Q: What does GGA-PBEsol give for Lu5YO9 [P3m1, trigonal]?
A: The elastic stiffness coefficient c13 is 109.1 GPa, the elastic stiffness coefficient c33 is 196.1 GPa, the elastic stiffness coefficient c44 is 88.17 GPa, the Voigt-Reuss-Hill Poisson ratio ν_VRH is 0.364, the longitudinal acoustic velocity (polycrystalline average) is 4.814 km/s and the polycrystalline transverse sound velocity is 2.227 km/s.

Task: estimate the GGA-PBEsol result for Ba2Se2S [P-1, triclinic].
Answer: polycrystalline transverse sound velocity 1.762 km/s and Debye temperature (elastic) 186.0 K